First-principles data

When Zr5C2N3 in R-3m (+1.5% biaxial strain in the (0001) plane) is calculated with PET-OMAD-S (machine-learned potential), the E_strained − E_unstrained is 7.125 meV per atom and the ⟨σ∥⟩ (tension positive) is 6.168 GPa.
We ran r2SCAN meta-GGA on ScAlN2 in P3m1 (+1.5% uniaxial strain along [0001]) and found that its lattice parameter a is 3.307 Å, its cell parameter along the c axis is 5.244 Å, its density is 3.342 g cm⁻³, its average nearest-neighbor distance is 1.942 Å, its d_min(Al–first shell) is 1.882 Å and its largest Al–ligand distance in the first coordination shell is 1.979 Å.
We ran GGA-PBE on As2GaIn in R3m, No. 160 ((0001)-plane biaxial strain: -3%) and found that its E_strained − E_unstrained is 18.60 meV per atom and its ⟨σ∥⟩ (tension positive) is -3.842 GPa.
When CsCl-type AlNi (uniaxially strained by +2% along [110], zero transverse strain) is calculated with GGA-PBEsol, the computed band gap is 0.00 eV. Experimentally, unstrained AlNi (CsCl structure, Pm-3m) has a band gap of 0 eV (metallic, no gap).
We ran PBE+U on Gd2NiGa12 in P4/nbm and found that its volume per atom is 18.8 Å^3/atom.
When AlGa2ScSe6 in R3, No. 146 is calculated with DFT-LDA, the E_form is -0.82 eV atom⁻¹.
When HMnO2 in Pnma is calculated with DFT-LDA, the magnetic moment is 0.00 Bohr magnetons per atom.
When rock-salt InN in Fm-3m, No. 225 is calculated with GGA-PBEsol, the polycrystalline shear modulus in the Voigt-Reuss-Hill approximation is 104.8 GPa, the VRH-averaged elastic modulus E is 263.2 GPa, the second-order elastic constant C11 is 287.9 GPa, the second-order elastic constant C12 is 124.9 GPa, the second-order elastic constant C44 is 124.1 GPa and the Hill-averaged Poisson ratio is 0.255.
When MgCdZn2S4 in Pm (-1.5% biaxial strain in the (001) plane) is calculated with HSE06@PBE, the computed band gap is 2.93 eV.
When Ag4Al5Cu in P-6m2, No. 187 (sheared by +1.12% between the [11-20] and [0001] axes) is calculated with PET-MAD-S 1.6 (machine-learned potential), the E_strained − E_unstrained is 0.190 meV per atom and the τ_shear is 0.341 GPa.
When GeO4Zr in I-4m2, No. 119 ((110)-plane biaxial strain: +3%) is calculated with HSE06@PBE, the computed direct band gap is 4.559 eV.
When BaCaHfO6Zr in Pm, No. 6 (uniaxial strain ε = +3% along [100]) is calculated with r2SCAN meta-GGA, the me* is 0.74 mₑ.